compound	space group	system	method	remark	result
ZrCuGa	P63/mmc	after r2SCAN structural relaxation	r2SCAN+SOC + Boltzmann transport with a constant mean free path	the same calculation in r2SCAN missed its lab check; the lattice has imaginary phonons at 295 K in one or more functionals	ordinary low-field Hall coefficient RH for B ∥ a at 295 K (negative for electrons) 0.615 ×10⁻¹⁰ m³/C; initial slope dρ_H/dB of the ordinary Hall resistivity at 295 K for B ∥ c (negative if electron-like) 4.65 ×10⁻¹⁰ m³/C; ordinary ⟨RH⟩ (295 K, B → 0, orientation average) 1.96 ×10⁻¹⁰ m³/C
YPdGa	Pnma	geometry optimized at the r²SCAN level, axis convention b < a < c	r2SCAN+SOC + Boltzmann transport with a constant relaxation time	the same calculation in r2SCAN missed its lab check on Hall coefficients for a constant mean free path	ordinary low-field Hall coefficient RH for B ∥ a at 295 K (negative for electrons) -1.22 ×10⁻¹⁰ m³/C; weak-field ordinary Hall coefficient at 295 K with the magnetic field along the b axis -3.51 ×10⁻¹⁰ m³/C; initial slope dρ_H/dB of the ordinary Hall resistivity at 295 K for B ∥ c (negative if electron-like) -0.423 ×10⁻¹⁰ m³/C; ordinary ⟨RH⟩ (295 K, B → 0, orientation average) -1.72 ×10⁻¹⁰ m³/C
tetragonal Ni12P5	-	after r2SCAN structural relaxation	r2SCAN + Boltzmann transport with a constant relaxation time	this method missed its lab check on Hall coefficients for a constant mean free path	ordinary low-field Hall coefficient RH for B ∥ a at 295 K (negative for electrons) 4.42 ×10⁻¹⁰ m³/C; initial slope dρ_H/dB of the ordinary Hall resistivity at 295 K for B ∥ c (negative if electron-like) -0.042 ×10⁻¹⁰ m³/C; ordinary ⟨RH⟩ (295 K, B → 0, orientation average) 2.94 ×10⁻¹⁰ m³/C
SrPdIn2	Cmcm	r2SCAN structure, axes a < c < b	HSE06 + Boltzmann transport with a constant mean free path	the same calculation in r2SCAN missed its lab check	ordinary low-field Hall coefficient RH for B ∥ a at 295 K (negative for electrons) -4.02 ×10⁻¹⁰ m³/C; weak-field ordinary Hall coefficient at 295 K with the magnetic field along the b axis 5.75 ×10⁻¹⁰ m³/C; initial slope dρ_H/dB of the ordinary Hall resistivity at 295 K for B ∥ c (negative if electron-like) 2.03 ×10⁻¹⁰ m³/C; ordinary ⟨RH⟩ (295 K, B → 0, orientation average) 1.25 ×10⁻¹⁰ m³/C
NiSbSe	P213	after r2SCAN structural relaxation	LAK + Boltzmann transport with a constant relaxation time	the same calculation in r2SCAN missed its lab check on Hall coefficients for a constant mean free path; the mean Hall coefficient's sign depends on the scattering that is assumed	normal Hall coefficient at 295 K (low field, negative for n-type conduction) -6.23 ×10⁻¹⁰ m³/C
Y5Ir3	P63/mcm	r2SCAN structure	PBEsol + Boltzmann transport with a constant mean free path	the same calculation in r2SCAN missed its lab check; the structure isn't fully relaxed; the mean Hall coefficient's sign depends on the scattering that is assumed	ordinary low-field Hall coefficient RH for B ∥ a at 295 K (negative for electrons) -6.14 ×10⁻¹⁰ m³/C; initial slope dρ_H/dB of the ordinary Hall resistivity at 295 K for B ∥ c (negative if electron-like) 1.14 ×10⁻¹⁰ m³/C; ordinary ⟨RH⟩ (295 K, B → 0, orientation average) -3.71 ×10⁻¹⁰ m³/C
krutaite (copper diselenide)	-	after r2SCAN structural relaxation	PBEsol + Boltzmann transport with a constant mean free path	the same calculation in r2SCAN missed its lab check	normal Hall coefficient at 295 K (low field, negative for n-type conduction) 1.93 ×10⁻¹⁰ m³/C
LaPtIn	P-62m	after r2SCAN structural relaxation	HSE06 + Boltzmann transport with a constant relaxation time	the same calculation in r2SCAN missed its lab check on Hall coefficients for a constant mean free path	ordinary low-field Hall coefficient RH for B ∥ a at 295 K (negative for electrons) 2.08 ×10⁻¹⁰ m³/C; initial slope dρ_H/dB of the ordinary Hall resistivity at 295 K for B ∥ c (negative if electron-like) 11.2 ×10⁻¹⁰ m³/C; ordinary ⟨RH⟩ (295 K, B → 0, orientation average) 5.12 ×10⁻¹⁰ m³/C